Formula; Space group; Case; Functional; Remark; Result
ZrMo₂SnSe₈; P2/m; P = 1 GPa; DFT-LDA; -; density of states N(E) averaged over approximately EF ± 0.4 eV 0.470 states/eV per atom
IrSn; R-3m; -; HSE06 hybrid DFT; -; density of states N(E) averaged over approximately EF ± 0.4 eV 0.382 states/eV per atom
VTi₅C₆; C2/m; +1.5% (100) biaxial strain, out-of-plane dimension fixed; r2SCAN meta-GGA; -; "density of states N(E) averaged over approximately EF ± 0.4 eV 0.248 states/eV per atom; strain energy per atom 8.887 meV per atom; half-trace of the in-plane stress tensor (compression negative) 9.522 GPa"
TiAlMo₁₂; P2/m; P = 12 GPa; mBEEF; -; density of states N(E) averaged over approximately EF ± 0.4 eV 0.584 states/eV per atom
Y₆AsS₄; Cmcm; -; DFT (PBEsol); -; density of states N(E) averaged over approximately EF ± 0.4 eV 0.574 states/eV per atom
Mg4Ta2O9; P3; -; DFT (PBEsol); -; "density of states N(E) averaged over approximately EF ± 0.4 eV 0.385 states/eV per atom; E − E(P-3c1 order, 50% unlike pairs) 293.0 meV per atom"
Fe₅Ni₆Al; Immm; uniaxial strain ∥ [001]: +1.5%; HSE06 hybrid DFT; -; "density of states N(E) averaged over approximately EF ± 0.4 eV 0.277 states/eV per atom; DOS spin polarization near EF -23.43 %; maximum site-projected spin moment 3.351 μ_B"
triclinic cupric tungstate; -; -; SOGGA; -; density of states N(E) averaged over approximately EF ± 0.4 eV 0.406 states/eV per atom
Sn₂Si₄C₅Ge; Pmm2; P = 15 GPa; DFT-LDA; -; density of states N(E) averaged over approximately EF ± 0.4 eV 0.089 states/eV per atom
Hf₅Zr₃Pt₂Cu₂; Cm; P = 3 GPa; r2SCAN meta-GGA; -; density of states N(E) averaged over approximately EF ± 0.4 eV 0.622 states/eV per atom
CeFe₂Zn₃; P6/mmm; -; r2SCAN meta-GGA; doubtful; "density of states N(E) averaged over approximately EF ± 0.4 eV 1.227 states/eV per atom; maximum site-projected spin moment 2.833 μ_B"
V₂NiRu₇Si₆; Fmm2; ε_biax = -0.75% in the (001) plane; r2SCAN meta-GGA; -; "density of states N(E) averaged over approximately EF ± 0.4 eV 0.488 states/eV per atom; strain energy per atom 2.191 meV per atom; half-trace of the in-plane stress tensor (compression negative) -3.551 GPa"